Computed values

formula, symmetry, system, method, remark, result
rhombohedral lanthanum aluminate, -, "Cr on the Al site (Cr_Al), energetically preferred configuration in each charge state", DFT-HSE06, "rough, as the host's stress is far from linear; not checked against measurements", "pressure coefficient of ε(+1/0) − E_V 16 meV/GPa; pressure coefficient of the (+1/0) transition level relative to the conduction band, as depth below the CBM -25 meV/GPa"
magnesium oxide, -, "Ti–B defect pair (Ti_Mg–B_Mg), energetically preferred configuration in each charge state", DFT-HSE06, an unsure charge correction; not checked against measurements, "pressure coefficient of ε(+3/+2) − E_V -7 meV/GPa; pressure coefficient of the (+3/+2) transition level relative to the conduction band, as depth below the CBM 71 meV/GPa"
ordered Hf0.5Zr0.5O2, #7, "vacancy–W defect pair (V_O–W_Hf), ordered alloy, lowest-energy configuration for each charge state", DFT-HSE06, an unsure charge correction; not checked against measurements, "pressure coefficient of ε(+4/+3) − E_V -17 meV/GPa; pressure coefficient of the (+4/+3) transition level relative to the conduction band, as depth below the CBM 27 meV/GPa"
alpha-quartz silica, #154, "Zr–N defect pair (Zr_Si–N_O), energetically preferred configuration in each charge state", DD-r²SCAN, the pair may not be bound; depends on the cell's size; not checked against measurements, "pressure coefficient of ε(+1/0) − E_V 100 meV/GPa; pressure coefficient of the (+1/0) transition level relative to the conduction band, as depth below the CBM 29 meV/GPa"